First-principles data

carborundum (SiC) [Cm, monoclinic], (010) face, 7.4 Å thin film | DFT-r2SCAN (remark: doubtful: it includes the strain energy of another functional's geometry) | specific surface energy: 1.2 J/m2; vs lab value: SiC (hexagonal, P63mc): mean surface energy 3 J/m²
HfN4TiZr2 [P3m1, trigonal] | PET-MAD-S 1.6 (machine-learned potential) | shear modulus (VRH average): 173.1 GPa | Hill-averaged Young's modulus: 416.2 GPa | second-order elastic constant C11: 476.1 GPa | second-order elastic constant C12: 99.41 GPa | second-order elastic constant C13: 99.66 GPa | second-order elastic constant C33: 548.0 GPa
hexagonal tungstia [P6/mmm, hexagonal], manganese-on-tungsten substitution, 1 in every 6 substituted | DFT-HSE06 | calculated width of the largest electronic gap close to E_F: 0.830 eV | total magnetization of the cell: 1 μB | maximum spin magnetic moment on a single atom: 2.825 μB; vs lab value: WO3 (hexagonal, P6/mmm): optical gap 3.17 eV (nanostructure, hydrothermal nanosheet film grown with 20% ethanol, UV-Vis Tauc plot)
HgSeTe7Zn7 [Pm, monoclinic] | DFT-PBEsol | calculated width of the largest electronic gap close to E_F: 0.514 eV | calculated ε(lowest unoccupied) − ε(highest occupied): 0.514 eV
AlMoPd6 [P4/mmm, tetragonal], neutral molybdenum vacancy, 32-atom supercell, elemental reference states | PET-OMat-S (machine-learned potential) | formation enthalpy: 0.4 eV
(100) Pt2Sn surface [I4/mmm, tetragonal], 9.8 Å thin film | MS-PBEl (remark: doubtful: it includes the strain energy of another functional's geometry) | specific surface energy: 1.4 J/m2
B2La3N4, (100)-oriented slab, thickness of about 7 Å, with substitution of the outermost La by Y | DFT-PBEsol | vacuum work function: 3.1 eV
(010) Ta4W3 surface [Cm, monoclinic], 6.4 Å thin film | DFT-r2SCAN | N(E) within ~0.2 eV of E_F: 1.010 states/eV per atom
yttrium zirconate (Y2Zr2O7) [C2/m, monoclinic], (010) face, 4.7 Å thin film | r²SCAN+D3(BJ)-ATM | specific surface energy: 1.5 J/m2
Mn2W [Fd-3m, cubic], iron-on-manganese substitution, 1 in every 16 substituted | DFT-HSE06 | substitutional energy: -0.4 eV
GeMg2O6Si [P1, triclinic], neutral magnesium vacancy (4-fold site), 30-atom supercell | rev-vdW-DF2 (remark: doubtful) | calculated width of the largest electronic gap close to E_F: 0.676 eV
(11-20) BGa3InP5 surface [R3m, rhombohedral], 7.6 Å thin film | DFT-r2SCAN | calculated E_gap: 1.3 eV